Calculated properties

Within r2SCAN+rVV10, RuCu in P3m1 (remark: doubtful: it includes the strain energy of another functional's geometry) is found to have an energy of formation of 0.3 eV per atom. Within MACE-MPA-0 (machine-learned potential), Mn3SnN in R-3m (remark: doubtful) is found to have an energy of formation of -0.2 eV per atom. Within PBEsol, Ca4CCl4 in I4/mmm is found to have an energy of formation of -1.6 eV per atom. Within MACE-MPA-0 (machine-learned potential), MgHg3S4 in Pm is found to have an energy of formation of -0.4 eV per atom. Within LDA, Ti3AgS3 in P63/mmc is found to have an energy of formation of -1.0 eV per atom. Within r2SCAN, Cd6S2Se3Te in P3m1 (remark: doubtful: it includes the strain energy of another functional's geometry) is found to have an energy of formation of -0.7 eV per atom. Within PBE, KYSn2O6 in P4/mmm is found to have an energy of formation of -2.0 eV per atom. Within PBE, CsCu4S3 in P4/mmm is found to have an energy of formation of -0.5 eV per atom. Within PBEsol, Hg4S3Te in I-42m (Fmm2 order) is found to have an energy of formation of -0.1 eV per atom. Within PBE+U, EuCo2Al9 in P6/mmm is found to have an energy of formation of -0.4 eV per atom. Within PBE, Pd4Ni3 in R-3m (spins ferromagnetic) (remark: doubtful: it includes the strain energy of another functional's geometry) is found to have an energy of formation of 0.1 eV per atom. zinc silicon nitride in P3m1 was studied in revPBE (remark: doubtful: it includes the strain energy of another functional's geometry), where its energy of formation equals -0.3 eV per atom. In2TeS in Ima2 was studied in SevenNet-0 (machine-learned potential) (remark: doubtful: it relaxed to a cell whose proportions differ from the given one's by over 8%), where its energy of formation equals -0.4 eV per atom. YSc2AlN4 in I4/mmm was studied in PET-OMAD-S (machine-learned potential), where its energy of formation equals -1.7 eV per atom. Within SCAN, W4GaAlC2 in P-6m2 (remark: doubtful: it includes the strain energy of another functional's geometry) is found to have an energy of formation of 0.1 eV per atom. KBa4Sb3O in I4/mcm was studied in revPBE+D3(BJ) (remark: doubtful: it includes the strain energy of another functional's geometry), where its energy of formation equals -1.3 eV per atom. Within SCAN, AgH2OCl in Cmcm (remark: doubtful: it includes the strain energy of another functional's geometry) is found to have an energy of formation of -0.8 eV per atom. Within PET-OMat-S (machine-learned potential), In3GaAlSb5 in P1 (47% unlike-species pairs, P1 ordering) is found to have an energy of formation of -0.1 eV per atom. Within PBE, Cu2ZnSnO4 in P-3m1 is found to have an energy of formation of -0.8 eV per atom. Within PBEsol, Re2AgGa in P4/mmm is found to have an energy of formation of 0.6 eV per atom. Within optB88-vdW, GeSn4C5 in R3m is found to have an energy of formation of 1.1 eV per atom. MgMnF4 in Cmmm was studied in LAK (remark: doubtful: it includes the strain energy of another functional's geometry), where its energy of formation equals -3.5 eV per atom. MgInGaSnN4 in Pm was studied in LDA, where its energy of formation equals -0.5 eV per atom. Ta2Te3Se in P3m1 was studied in MACE-MPA-0 (machine-learned potential) (remark: doubtful: it includes the strain energy of another functional's geometry), where its energy of formation equals -0.5 eV per atom. Zn2ScAl3O8 in R-3m was studied in PBEsol, where its energy of formation equals -2.8 eV per atom. Within PBEsol, Ge3Si3N8 in Pm (remark: doubtful) is found to have an energy of formation of -0.6 eV per atom. SnCuO2 in Imma was studied in rev-vdW-DF2, where its energy of formation equals -1.0 eV per atom. Within LDA, C49 HfSi2 in Cmcm is found to have an energy of formation of -0.7 eV per atom. Within TPSS, Si7C in P3m1 (remark: doubtful: it includes the strain energy of another functional's geometry) is found to have an energy of formation of 0.2 eV per atom. Ru4Pb3Si in R3 was studied in PET-OMat-S (machine-learned potential), where its energy of formation equals 0.4 eV per atom. HfZr2TiO8 in I-4 was studied in SevenNet-0 (machine-learned potential), where its energy of formation equals -3.3 eV per atom. Ge2Ga2O5 in P-3m1 was studied in LDA (remark: doubtful: it includes the strain energy of another functional's geometry), where its energy of formation equals -1.4 eV per atom.